{"formula": "ScGa2AlN4", "sg": "P2/m", "xc": "DFT (PBEsol)", "calculated direct gap Eg,dir [eV]": 2.086}
{"formula": "orthorhombic InAlB2As4", "sg": "Pmm2", "case": "in the InAlB2P4 lattice", "xc": "hybrid DFT (HSE06)", "calculated bandgap energy [eV]": 0.7}